PBEsol predicts that Mg4Pt2InAl in P-6m2 has a density of states within about 0.4 eV of the Fermi energy of 0.296 states/eV per atom.
PBEsol gives a (11-20)-oriented surface of Zr2Ti2CN3 in R3m (film 4.7 angstroms in thickness) a mean NN distance of 2.100 Å, a film thickness (nucleus to nucleus) of 3.240 Å and a smallest interatomic separation of 2.035 Å.
HSE06 predicts that LiTl2TiCl6 in P-3m1 has a calculated energy band gap of 2.57 eV.
PBEsol predicts that a (101)-oriented surface of Mo4BSi in P4/mcc (film 9.2 angstroms in thickness) has a density of states within about 0.2 eV of the Fermi energy of 0.641 states/eV per atom.
HSE06 predicts that a (001) slab of La3Y2Au3 (thickness: approx. 11 Å, indexing: ordered cell, substitution: Sc for outermost Y) has a WF of 3.02 eV.
MN15-L gives GeSSe in Pccm a harmonic mean of the directional hole effective masses of 2.397 m0.
WC predicts that HZO in I41/a has a calculated energy band gap of 4.15 eV.
PBEsol predicts that AgAuAl2O4 in P-6m2 has a calculated width of the largest electronic gap close to EF of 0.533 eV and a calculated energy gap between occupied and unoccupied states of 0.533 eV.